DFT results

| compound | case | functional | remark | mean oxygen–silicon ICOHP for added oxygen that is 2-fold coordinated by silicon and sits over 0.6 Å below at least one of those atoms [eV] | average ICOBI(O–Si) (added O bound to 2 Si, one or more of which sit over 0.6 Å above it) |
|---|---|---|---|---|---|
| 4H-SiC(0001), with one H on each top Si atom, after adsorbing 24.4 O per nm² | 0.98 nm² cell | r2SCAN+rVV10 | a rebuilt layer, which a real surface needn't reach; from a provisional projection; on the hexagonally stacked one of this polytype's two terraces | -8.92 | 0.76 |